Mg3Ag3Zn2 [Immm], (010) surface, 11.2 Å film / HSE06 / vacuum work function 4.10 eV
ScZrTiAl [P4/nmm, #129], (100) surface plane, 4.2 Å film / HSE06 / vacuum work function 3.22 eV
BaRhCu$_{2}$ [R3m, #160], (11-20) surface plane, 4.3 Å film / LDA / vacuum work function 3.25 eV
NbMoSi [P-62m, #189], (10-10) surface plane, 17.9 Å film / TASK / vacuum work function 3.85 eV